Calculated properties

Compound & Space group & Case & Method & Remark & Result \\
\hline
the intermediate in the aqueous cleavage of the Si-Ge bond of Si(OSiH3)(GeH3)2-GeH3 (a cluster model of SiGe under its native oxide) by HF & - & 3 further explicit waters, etchant at 1 mol/L, associative path; at this point: adduct & ωB97M-V/SMD//B3LYP-D4 & - & Si-Ge Wiberg bond order (bond to the leaving group) 0.94; intrinsic atomic orbital charge on the central Si 0.71 e; intrinsic atomic orbital charge on the leaving Ge 0.20 e; Si-F Wiberg bond order (new bond) 0.38 \\
elemental silicon & - & Zr at an interstitial site (Zr_i), charge 0, spin 1, about C3v symmetry, nucleus: Si with 4 Si at 2.34 to 2.47 Å and 1 Zr at 2.78 Å, 2.78 Å from the atom with the most spin, mean of 3 alike & HSE & the ground state is unsure; not fully relaxed; the isotropic part lacks core polarization & isotropic ²⁹Si hyperfine coupling a -2.43 MHz; axial ²⁹Si hyperfine coupling b (A∥ = a + 2b) -6.01 MHz \\
amorphous HfO2 with 6.7 OH per nm² & - & reaction [C5H13O2Si]* + Hf(NEtMe)4 → NEtMe* + [C5H13O2Si]Hf(NEtMe)3* (Hf(NEtMe)4 = tetrakis(ethylmethylamido)hafnium) at a full inhibitor layer of trimethoxy(propyl)silane (bound by Si(nPr)(OMe)3 + H* → SiC5H13O2* + CH4O; 2.5 per nm²), 1.19 nm² cell, gas at 10 Pa & transition-state theory on HSE06-D3(BJ)//r2SCAN+rVV10 & not checked against measurements; from a constrained structure, not a true saddle; one patch of a glass that a learned potential made; the final products' energy is unknown; with estimated vibrations & log10 of the net rate per site in s⁻¹, ignoring competing reactions (150 °C) -31.9; log10 of the net rate per site in s⁻¹, ignoring competing reactions (250 °C) -27.2; log10 of the net rate per site in s⁻¹, ignoring competing reactions (350 °C) -24.0 \\
molybdenite (molybdenum(IV) sulfide) & P6_3/mmc & H at an interstitial site (H_i), 2H polytype, at the measured lattice, charge -1, Cs symmetry, local vibrational mode: the highest of 3, mainly a stretch of S-H & RPBE & rough, as the stretch pulls hard on its neighbours & harmonic wavenumber 1645 cm-1 \\
amorphous Ta2O5 with 4.7 OH per nm² & - & HfCl4 adsorbed on a full inhibitor layer of butylphosphonic acid (bound by BuPO3H2 + OH* → PC4H10O3* + H2O; 4.7 per nm²), less one molecule per cell,, 1.27 nm² cell & HSE06-D3(BJ)//r2SCAN+rVV10 & not checked against measurements; includes a rearrangement of the surface; one patch of a glass that a learned potential made; the reference layer relaxed to a lower form; the slab has a lower form & molecular adsorption energy (negative if bound) -1.74 eV \\
gas-phase DI channel e⁻ + TaCl4(NC4H8) → 2e⁻ + TaCl3(NC4H8)⁺ + Cl & - & ligand: pyrrolidino & PBE0-D3(BJ)//ωB97X-D3(BJ) & not checked against measurements & thermochemical threshold energy at 0 K 10.11 eV \\
Al3Ni5 & Cmmm & off-center O on the Ni site, 4e Ni sublattice, a axis shorter than b axis & r²SCAN & not checked against measurements & formation energy relative to that of O's most stable site (extreme Ni-rich limit, where a native defect costs no energy) 0.35 eV; formation energy relative to that of O's most stable site (extreme Al-rich limit, where a native defect costs no energy) 0.35 eV; formation energy relative to that of O's most stable site (chemical potentials midway between their two extremes) 0.35 eV \\
gas-phase dissociative ionization e⁻ + TiCl3(NMe2) → TiCl3 + NMe2⁺ + 2 e⁻ & - & - & PBE0-D3(BJ)//ωB97X-D3(BJ) & not checked against measurements; a ground state's spin is unsure; the ion is taken intact, though it has a lower isomer & thermochemical threshold energy at 0 K 11.68 eV \\
a-Si3N4 surface at coverages of 4.3 nm⁻² for NH2 and 4.3 nm⁻² for NH & - & etch step (*N)3SiF + HF(g) + H2O(g) → (*N)2SiF2 + *NH + H2O(g) (HF breaking the Si-N back bond, with H2O as the proton's relay), cleavage of the 1.74 Å bond of the Si initially coordinated by F at 1.61 Å and N at 1.74, 1.74 and 1.75 Å, cell area 1.16 nm² & r2SCAN+rVV10 & this method missed its lab check on barriers; a lower path may exist; its edge-sharing tetrahedra may be unusually reactive; one patch of a glass that a learned potential made; one site of one small amorphous model; the surface is metastable, as it has a lower form & activation barrier (from the adsorbed state) 1.94 eV; transition-state energy (relative to the separated reactants) 0.60 eV; reverse barrier (from the adsorbed products) 2.50 eV \\
Ru(0001) surface with a monolayer of hydrogen adsorbed at fcc hollow sites & - & Si atom (in I3Si; bonded to 3 I, and to Ru of the surface) of reacted SiI4 (split into I3Si (on Ru) and I (on Ru)), coverage = 0.99/nm2 & RPBE ΔSCF on r2SCAN+rVV10 geometries & its lab check passed, but had no case like this; other products may be lower & core-level Si 2p3/2 binding energy (from the Fermi level, calibrated to one measured line) 100.80 eV \\
hydroxylated monoclinic ZrO2 (-111) surface with 4.5 bridging OH/nm², after uptake of 6.0 HCl/nm² & - & cell area 1.33 nm² & r2SCAN+rVV10 & a rebuilt layer, which a real surface needn't reach; from a provisional projection & mean Cl-Zr ICOHP (added Cl bonded to 1 Zr) -3.77 eV; mean Cl-Zr bond order ICOBI (added Cl bonded to 1 Zr) 0.64 \\
Br occupying a single Ru vacancy in CsCl-type RuSi, 4.2 Å below the mixed Ru–Si termination of the (110) surface & - & - & rev-vdW-DF2 & this method missed its lab check on pure metals & substitution energy (Br taken from gaseous HBr minus ½ H2, Ru returned to solid Ru) 6.49 eV \\
O3/θ-TaN(0001) with a full monolayer of NH on the next-layer N positions & - & coverage 1.12 per nm², reacted: split into O (on Ta) and O2H (with H from the surface, on Ta), 1 O-O bond opened & r2SCAN+rVV10 & not checked against measurements; an idealized termination; other products may be lower & reactive adsorption energy from the gas (negative if exothermic) -5.47 eV \\
gas-phase reaction Al(CH3)F2 → AlF + CH3F & - & - & ωB97M-V//PBE0-D3(BJ) & not checked against measurements & reaction enthalpy at 298 K 323.6 kJ/mol \\
zinc telluride & - & Y-for-Zn substitution (Y_Zn) & DD-RSH-CAM & the carriers may be the host's own; spin-orbit coupling matters here, and is left out; this method missed its lab check & transition level above valence band (+1/-1) 2.35 eV; transition level below conduction band (+1/-1) 0.46 eV \\
α-cristobalite SiO2(101) surface with 4.9 single silanol groups per nm² & - & N atom (in C6H19GaN3; bonded to 2 C and Ga; accepting an H bond from O) of reacted Ga(NMe2)3 (turned into C6H19GaN3 (with H from the slab, on O)), coverage = 0.61/nm2 & HSE06 ΔSCF on r2SCAN+rVV10 geometries & not checked against measurements; other products may be lower & core-level N 1s binding-energy shift (relative to N bonded to 2 C and Ga in gaseous Ga(NMe2)3) 0.83 eV \\